gaseous TaHCl4⁺, doublet, cation of: tetrachlorohydridotantalum by ωB97X-D3(BJ) → maximum bond angle θ(Cl-Ta-H) 180 deg